Computed values

- CoAl(110) coating on HfO$_2$(111) (baddeleyite structure): r²SCAN+rVV10 with HSE06 band edges Schottky barrier to the conduction band 1.74 eV
- Nb$_4$AlC$_3$(0001) [P6$_3$/mmc] contact to LaAlO$_3$(0001) [R$\bar{3}$c]: r²SCAN+rVV10 with HSE06 band edges (remark: this method failed a lab check: a barrier's change between two metals on one substrate) Schottky barrier to the conduction band 1.73 eV, Schottky barrier to the valence band 3.51 eV
- ScPt on In2AsP(110): r²SCAN with HSE06 band edges (remark: this method failed its lab check) Schottky barrier to the conduction band -0.25 eV, Schottky barrier to the valence band 1.00 eV
- ErSi on an AlAs(001) substrate: r²SCAN with HSE06 band edges (remark: this method failed a lab check: a barrier's change between two contacts on one III–V crystal; this method failed a lab check: a barrier's change between two nitrides or other such compounds on Si or Ge; 4f levels left out) Schottky barrier to the conduction band 0.08 eV, Schottky barrier to the valence band 1.91 eV